Calculations on calcium metasilicate-walstromite with r2SCAN yield a hole Fröhlich mass of 4.9 mₑ and a Fröhlich effective mass for electrons of 0.50 mₑ.
With r2SCAN, we obtain for Lu4Hf3O12 (P-1) a hole Fröhlich mass of 5.3 mₑ and a Fröhlich effective mass for electrons of 1.4 mₑ.
Calculations on ordered In0.75Ga0.25N (Cm) with r2SCAN yield a hole Fröhlich mass of 1.2 mₑ and a Fröhlich effective mass for electrons of 0.056 mₑ.
With r2SCAN, we obtain for wurtzite CdSe (P63mc) a hole Fröhlich mass of 0.75 mₑ and a Fröhlich effective mass for electrons of 0.10 mₑ.
With r2SCAN, we obtain for La3Cu3Sb4 (I-43d) a hole Fröhlich mass of 0.92 mₑ and a Fröhlich effective mass for electrons of 0.25 mₑ.
Calculations on PtIn6Ga2O8 (Fm-3m) with r2SCAN yield a hole Fröhlich mass of 7.1 mₑ and a Fröhlich effective mass for electrons of 0.13 mₑ.
With r2SCAN, we obtain for delafossite PrCuO2 a hole Fröhlich mass of 2.0 mₑ and a Fröhlich effective mass for electrons of 0.69 mₑ.
Calculations on Ag2Al2Te3Se (C2) with r2SCAN yield a hole Fröhlich mass of 0.45 mₑ and a Fröhlich effective mass for electrons of 0.15 mₑ.
With r2SCAN, we obtain for CdIn2Se4 (cadmium indium selenide) (I-42m) a hole Fröhlich mass of 0.62 mₑ and a Fröhlich effective mass for electrons of 0.14 mₑ.
Calculations on In2Se5 (Cc) with r2SCAN yield a hole Fröhlich mass of 2.0 mₑ and a Fröhlich effective mass for electrons of 0.33 mₑ.
Calculations on tetragonal silver indium sulfide with r2SCAN yield a hole Fröhlich mass of 0.61 mₑ and a Fröhlich effective mass for electrons of 0.13 mₑ.
Calculations on Ba2GeSe4 (P21/m) with r2SCAN yield a hole Fröhlich mass of 0.84 mₑ and a Fröhlich effective mass for electrons of 0.47 mₑ.